Simulation summary

Crystal, Space group, System, Theory, Remark, Result
As2Se3 (amorphous), -, "reaction Se-Se + H2O → Se-OH + H-Se of one molecule with one Se-Se bond, at one 2.36 Å bond picked for a low transition state, with the attacked Se bonded to 1 Se and 1 As, and the leaving Se to 1 Se and 1 As at an angle of 99° to the bond", PBE0-D3(BJ) on r2SCAN+rVV10 geometries, a learned potential made the glass; a higher saddle may lie on the way, "calculated E_g (Γ point, TS) 2.66 eV"
a 3-atom Mn cluster on Rh(111), -, lowest flat-lying form, PBEsol, -, "shortest Mn-Mn distance in the cluster 2.67 Å; nearest-neighbor distance to a surface Rh atom 2.45 Å; sum of the Bader charges of the cluster atoms 1.45 e; m_s of the cluster (Hirshfeld, net) 4.2 μB; cluster adhesion energy referenced to the unrelaxed gas-phase cluster in its supported shape (positive means bound) 9.85 eV"
"initially bare ZrN(100), after replacing 1.2 N per nm² by 3 F each", -, 0.84 nm² cell, r2SCAN+rVV10, from a provisional projection, "mean ICOHP of the intact Zr–N back bonds before modification, for surface Zr bonded to 1 F of the added atoms -3.71 eV; avg. ICOHP (Zr–N back bonds, intact), after modification, surface Zr bound to 1 added F -3.47 eV"
amorphous Si3N4 with 4.3 NH2 and 4.3 NH per nm², -, "etch step (*N)3SiF + HF(g) + HF(g) → (*N)2SiF2 + *NH + HF(g) (HF breaking the Si-N back bond, with a second HF as the proton's relay), at the Si that starts bonded to F at 1.61, N at 1.74, N at 1.74 and N at 1.75 Å, whose 1.74 Å bond breaks, 1.16 nm² cell", rev-vdW-DF2//r2SCAN+rVV10, "not checked against measurements; its edge-sharing tetrahedra may be unusually reactive; one patch of a glass that a learned potential made; one site of one small amorphous model; the surface is metastable, as it has a lower form", ΔE_rxn with reactants and products at infinite separation -1.03 eV; reaction energy from separated reactants to adsorbed products -1.42 eV; desorption energy of the gas-phase product 0.39 eV
Al4AsSb3, #215, "I(Sb) defect, an ordered alloy, with the pure elements as reservoirs", HSE06, not checked against measurements, formation energy for E_F in the middle of the band gap 1.35 eV; equilibrium charge state for a mid-gap Fermi level 2 e; formation energy at the VBM for charge state +2 -0.08 eV; formation energy at the VBM for charge state +1 1.09 eV; formation energy at the VBM for charge state 0 2.28 eV
wurtzite ZnO, P63mc, "Ru on Zn's site, net spin 1 μB at charge +3 and 0 μB at charge +2", r2SCAN + one-dimensional multiphonon theory with HSE06 coupling, "one charge would lose its carrier to a band; from an extrapolated curve; other routes probably dominate; such values missed their lab check badly, and real capture can be far faster", "direct multiphonon electron capture cross-section at 300 K, charge state +3 4.9e-18 cm²"
amorphous oxide with a metal composition of In:Ga:Zn = 4:1:1, -, "Ga atom (bonded to 4 O; 2.58 Å from the defect) at interstitial H (charge +1; as a hydroxyl; nearest metals Zn at 2.4 Å, Zn at 2.5 Å, In at 2.6 Å, Ga at 2.6 Å and Ga at 2.8 Å)", HSE06 on r2SCAN geometries, "such values missed their lab check; a learned potential made the glass; the sign means little, as η is near 1", gallium-71 quadrupolar coupling C_Q 18.8 MHz
rupture of the Si–Si bond in SiHF2-SiH3 (a cluster representing silicon) on acid hydrolysis with H3O⁺ in aqueous medium, -, "3 further explicit waters, etchant at 1 mol/L, associative path", PBE0-D3(BJ)/SMD//B3LYP-D4, "this method missed its lab check; probably too high, as the hydronium must stay beside the bond", Gibbs energy of activation at 25 °C taken as the largest increase from the reactants or any preceding minimum 147.0 kJ/mol; log10 of the pseudo-first-order Eyring rate constant per bond in s⁻¹ at 25 °C and 1 mol/L etchant -13.0
transition state of the gas-phase protolysis Ru(acac)3 + HI → Ru(acac)2I + Hacac, -, "doublet path; Hacac: acetylacetone (enol), acac: acetylacetonate", ωB97X-D3(BJ), -, magnitude of the imaginary wavenumber 103 cm^-1; Hirshfeld fragment charge (first reactant) 0.33 e; fragment spin population of reactant 1 0.96
adsorbed CH2CCHN → adsorbed CH2CCN + adsorbed H on θ-CuAl2(101) with Al/Cu termination, -, -, rev-vdW-DF2, the surface itself rearranges, "r(C···H) of the scissile bond in the transition structure 1.60 Å; abs(ν_imag) at the TS, rigid slab 846 cm^-1; net charge on the adsorbate at the saddle point (Bader partitioning) -2.71 e; ZPE correction to the forward barrier -0.19 eV"
crystalline ZnTe (F-43m) containing 6.25 I_Te impurities per hundred Te sites (1.1×10²¹ cm⁻³), -, "periodic array of neutral dopants, at the undoped r2SCAN+rVV10 lattice, no spin-orbit coupling", TASK on r2SCAN geometries, the same calculation in HSE06 missed its lab check; the sampled k-points may miss some valleys, "increase in the optical gap ΔE_g,opt (undoped host, equal electron density in jellium) 0.643 eV; electron optical effective mass (undoped host, same electron concentration, jellium background) 0.301 mₑ; bare plasma frequency ω_p of the dopant-free host with equally many electrons in jellium 2.26 eV"
aqueous-phase reaction of [Pb(H3SiO4)(H2O)3]⁺ with H3SiO4⁻ giving [Pb(H3SiO4)2(H2O)2] + H2O, -, "ligand, in any protonation state: silicate", ωB97M-V/SMD//B3LYP-D4 with 12 explicit outer waters, this method missed its lab check; the method's mean absolute error on like measurements is 2.5 log units, base-10 logarithm of the binding constant K at 25 °C 4.6; Δ_rG⦵(25 °C) -26.1 kJ/mol